We ran r2SCAN on a $\mathrm{N_{O}}$ center in monoclinic HfO$_{2}$ (-1 charged defect at the triply coordinated oxygen position) and found that its distance from N to Hf (the nearest Hf) is 1.98 Å, its stretching force constant between N and Hf (the nearest Hf) is 13.5 eV/Å², its distance from N to Hf (the 2nd nearest Hf) is 2.00 Å, its stretching force constant between N and Hf (the 2nd nearest Hf) is 11.5 eV/Å², its distance from N to Hf (the 3rd nearest Hf) is 2.07 Å and its stretching force constant between N and Hf (the 3rd nearest Hf) is 7.7 eV/Å².
We ran transition-state theory on ωB97M-V//r²SCAN+rVV10 on the reaction EtSH → SEt* + H* (by S-H scission, opening one of the surface's Si-O bonds; EtSH = ethanethiol) on a-SiO$_{2}$ with a surface OH coverage of 4.1 per nm² (supercell area 1.45 nm², p$_{gas}$ = 10 Pa) (remark: r2SCAN+rVV10 missed its lab check on sticking probabilities; a lower path may exist; one patch of a glass that a learned potential made; the slab has a lower form; with estimated vibrations) and found that its log10 of the rate constant of the reaction from the adsorbed state in s⁻¹ (250 °C) is -7.4.
When hydroxylated α-Al2O3(0001), with 5.1 terminal OH and 5.1 bridging OH per nm² is calculated with HSE06//r²SCAN+rVV10 (remark: a thin slab's edges, which may be those of its other face), the valence band maximum relative to the vacuum level is -8.34 eV and the conduction band minimum relative to the vacuum level is -1.59 eV.
When the gas-phase electron-impact dissociative ionization e + RuO$_{3}$ → RuO$_{2}$⁺ + O + 2e is calculated with ωB97M-V//ωB97X-D3(BJ) (remark: not checked against measurements; unsure, as CCSD(T) disagrees), the thermochemical threshold energy at 0 K is 13.95 eV.
When the reaction Sc(Cp)* → Sc* + (Cp)* on Sc/Si-terminated ScSi(010) (axes c < a < b) is calculated with harmonic transition-state theory on rev-vdW-DF2 (remark: this method missed its lab check on barriers; the program warned about an electronic state; DFT didn't follow the whole path), the log10 of the forward rate constant in s⁻¹ (200 °C) is -0.1, the log10 of the forward rate constant in s⁻¹ (300 °C) is 2.2, the log10 of the forward rate constant in s⁻¹ (400 °C) is 3.7 and the log10 of the backward rate constant in s⁻¹ (300 °C, per site at unit coverages) is 9.1.
We ran rev-vdW-DF2 on the reaction Pt(CH3)(CO)* → Pt(CH3)* + CO* on Si-terminated PtSi(011) (axes b < a < c) and found that its Pt-C distance in the transition state (breaking bond) is 2.88 Å, its magnitude of the transition state's imaginary frequency (rigid slab) is 79 cm-1, its net Bader charge on the adsorbate in the transition state is -0.86 e and its zero-point correction to the forward barrier is -0.04 eV.
When a CuInP2S6-type monolayer of CuInP2S6 at the transition state of uniform reversal with its dipole like the polar form's (the polar form is taken with its dipole pointing up, in an applied vertical field D/ε0, positive upward, atoms held fixed) is calculated with PBEsol (remark: not checked against measurements), the energy relative to its polar form at 2 V/nm is 230.06 meV per 10-atom cell.
When the reaction Ru(EtCp)2 → C14H17Ru* + H* (by C-H scission; Ru(EtCp)2 = bis(ethylcyclopentadienyl)ruthenium) at a full inhibitor layer of pyrrole (bound by pyrrole → C4H4N* + ½ H2; 4.0 per nm²) on clean Cu(111) surface (supercell area 1.48 nm², p$_{gas}$ = 10 Pa) is calculated with transition-state theory on r²SCAN+rVV10 (remark: not checked against measurements; a product has no bond to the surface, and might desorb; assumes that the H is carried off; with estimated vibrations), the log10 of the net rate per site in s⁻¹, ignoring competing reactions (150 °C) is -11.1, the log10 of the net rate per site in s⁻¹, ignoring competing reactions (250 °C) is -9.1 and the log10 of the net rate per site in s⁻¹, ignoring competing reactions (350 °C) is -7.7.